Formula & Symmetry & Case & Theory & Density of states N(E) averaged over approximately E$_{F}$ ± 0.2 eV [states/eV per atom] & Average Fermi velocity [10⁵ m/s] \\
\hline
ordered ScTe$_{0.5}$Se$_{0.5}$ & P-6m2, No. 187 & +3% strain applied along the [0001] axis & HSE06 & 0.547 & 3.555 \\